| Formula | Space group | Case | Theory | Remark | Result |
|---|---|---|---|---|---|
| clean Rh(111) | - | surface Rh atom (bonded to 9 Rh, and to C and Ni of the adsorbate; 0.2 Å above the adsorbate-free surface's top heavy atom; one of 2 alike) beside the adsorbed product of the step Ni(CO)4 → Ni(CO)3* + CO*, adsorption density 1.01 nm⁻² | r2SCAN on r2SCAN+rVV10 geometries | the product may have lower forms | Bader charge of Rh (ground state) 0.01 e; Bader charge of Rh (with the core hole, counting its charge) -0.10 e |
| an extra Rh atom in amorphous ZrO2 | - | charge +2, mean over cells' lowest sites | r2SCAN | a learned potential made the glass | Bader charge of Rh 1.00 e; net spin moment 1 μB |
| Rh atom dissolved interstitially in amorphous TiO2 | - | q = +2, average of the lowest-energy sites of the cells | r2SCAN | a learned potential made the glass | Bader charge of Rh 1.13 e; net spin moment 1 μB |
| W2N | I4_1/amd | Rh interstitial migration | r2SCAN | - | Bader charge of Rh (at the transition state) -0.74 e; magnetic moment of Rh (at the transition state) 0 μB; relaxation volume (at the transition state) 23.9 Å³; shortest Rh-W distance (at the transition state) 2.19 Å; shortest Rh-N distance (at the transition state) 2.64 Å |
| an extra Rh atom in amorphous Ta3N5 | - | charge +1, mean over cells' lowest sites | r2SCAN | a learned potential made the glass | Bader charge of Rh 0.48 e; net spin moment 0.0 μB |
| extra rhodium atom in CH2-bridged organosilicate glass (SiCOH) with a CH2 bridge fraction of 0.25 | - | q = +2, average of the lowest-energy sites of the cells | r2SCAN | the glass is a bond-switching model | Bader charge of Rh 0.77 e; net spin moment 1 μB |
| Ni2Al3 | P-3m1 | substitutional Rh impurity at the Al site (RhAl), most stable of the symmetry-inequivalent sites | r2SCAN | - | Bader charge of Rh -1.22 e; magnetic moment of Rh 0 μB; relaxation volume 0.1 Å³; shortest Rh-Ni distance 2.52 Å; shortest Rh-Al distance 2.60 Å |
| Rh atom dissolved interstitially in amorphous Zr2Al2O7 | - | q = +3, average of the lowest-energy sites of the cells | r2SCAN | a learned potential made the glass | Bader charge of Rh 1.30 e; net spin moment 0.0 μB |
| TiB2 | P6/mmm | Rh on Ti's site | r2SCAN | - | Bader charge of Rh 0.10 e; magnetic moment of Rh 0 μB; relaxation volume 1.1 Å³; shortest Rh-B distance 2.40 Å; shortest Rh-Ti distance 3.03 Å |
| extra rhodium atom in a low-density model of amorphous SiO2 | - | q = -1, average of the lowest-energy sites of the cells | r2SCAN | the glass is a bond-switching model | Bader charge of Rh -0.53 e; net spin moment 0.0 μB |
| CoSi2 | Fm-3m | substitutional Rh impurity at the Si site (RhSi) | r2SCAN | - | Bader charge of Rh -0.32 e; magnetic moment of Rh 0 μB; relaxation volume 3.5 Å³; shortest Rh-Co distance 2.33 Å; shortest Rh-Si distance 2.68 Å |
| Cu | Fm-3m | brittle cleavage along a (100) sheet of Rh solutes occupying Cu lattice sites, rhodium sheet concentration 3.92/nm², equivalent to 1 in every 4 primitive planar cells, neutral supercell, split at an interlayer distance of 1.79 Å and then relaxed, Rh on the exposed face | r2SCAN | - | Bader charge of Rh -0.38 e; shortest Rh-Cu distance 2.527 Å; height of Rh above the outermost host atom 0.05 Å |